| Formula | Space group | Method | Magnon bandwidth [meV] |
|---|---|---|---|
| Y6MoSb2 | P-62m | DFT-r2SCAN | 129 |